According to PBEsol, a neutral Ba vacancy (3-fold site) in Ba2Mg2Sb2O (P6_3/mmc) (42-atom supercell, elemental reference states) has an E_form of 4.40 eV.
According to vdW-DF2, Nb4Mo2Si3Ge (Amm2) has an electronic density of states near the Fermi level (within about 0.4 eV) of 0.697 states/eV per atom and a ΔH_mix relative to Nb2MoSi2 (P4/mbm) and Nb2MoGe2 (P4/mbm) of 2.058 meV atom⁻¹.
According to r²SCAN, a neutral In-on-Co antisite (9-fold site) in La3Co2In4 (P3) (27-atom cell, from the pure elements) has an E_form of -0.41 eV.
At the r²SCAN+SOC level, Rb2NaIrBr6(10-10) (P-3m1) (12.7-Å-thick slab) shows a calculated E_g^dir of 1.929 eV.
According to r²SCAN+rVV10, As substituting for S in ZnGa2S4 (P-42m) (1 in 16) has a total magnetization of the cell of 1 Bohr magnetons and a max. atomic spin moment m_s of 0.400 Bohr magnetons.
At the HSE06 level, Mn replacing Ti in Ti2VAu (P4_2/mmc) (1 of 16 replaced) shows an electron spin polarization in an energy window around E_F of 6.93 % and a max. atomic spin moment m_s of 3.762 Bohr magnetons.
At the HSE06 level, a neutral Mg-on-Si antisite (9-fold site) in MgScPt4Si2 (Amm2) (24-atom cell) shows an electronic density of states near the Fermi level (within about 0.4 eV) of 0.270 states/eV per atom.
According to HSE06, As replacing O (site 3 of 3) in La3SnO3 (P-1) (1 of 12 replaced) has an electronic density of states near the Fermi level (within about 0.4 eV) of 0.152 states/eV per atom.